At the r2SCAN+D3(BJ)-ATM level, tetragonal GaZrSc [P4/nmm, tetragonal] shows an average volume per atom of 20.3 Å^3/atom. According to DFT-LDA, TiW3 [P4/mmm] has an average volume per atom of 15.1 Å^3/atom. According to HSE12, rhombohedral RhKSe2 [R3m, rhombohedral] has an average volume per atom of 22.8 Å^3/atom. According to SG4, Ag2ScGaSSe3 [P1] has an average volume per atom of 24.2 Å^3/atom. At the r2SCAN meta-GGA level, monoclinic Al4Ag3CuTa4 [P2/m, monoclinic] shows an average volume per atom of 15.8 Å^3/atom. At the HSE06+D3 level, trigonal TiHf2S6 [P-3m1, trigonal] shows an average volume per atom of 21.7 Å^3/atom. According to PET-MAD-S 1.6 (machine-learned potential), hexagonal Au2ZrMg [P63/mmc, hexagonal] has an average volume per atom of 19.3 Å^3/atom. At the HSE06 hybrid DFT level, rhombohedral InSbO3 [R3m, rhombohedral] shows an average volume per atom of 15.9 Å^3/atom.